DFT results

Calculations on hydrogen transfer from adsorbed CH3 to the Si-terminated (10-11) surface of hexagonal MoSi2 to form adsorbed CH2 with rev-vdW-DF2 (remark: this method missed its lab check) yield a transition-state energy relative to the adsorbed reactant of 0.87 eV. Calculations on the elementary step CCHCHCCCO* + * → CCHCHCC* + CO* on Ir(211) with optB88-vdW//rev-vdW-DF2 (remark: the same calculation in rev-vdW-DF2 missed its lab check) yield a transition-state energy relative to the adsorbed reactant of 0.14 eV. With optB88-vdW//rev-vdW-DF2, we obtain for the reaction Mo(CH2CHCH2)Cp(CO)2* → Mo(CH2CHCH)Cp(CO)2* + H* on Mo(110) (remark: the same calculation in rev-vdW-DF2 missed its lab check; it probably has a faster way to split) a transition-state energy relative to the adsorbed reactant of 0.75 eV and a saddle-point energy with respect to the gaseous reactant of -4.10 eV. Calculations on N2H4* → 2 NH2* on acac-precovered Ru(0001) (2.5 acac/nm²) (1.59 nm² cell, acac: acetylacetonate) with r²SCAN+rVV10//rev-vdW-DF2 (remark: the same calculation in rev-vdW-DF2 missed its lab check on clean surfaces' barriers) yield a transition-state energy relative to the adsorbed reactant of 0.77 eV and a transition-state energy relative to the separately adsorbed products of 2.18 eV.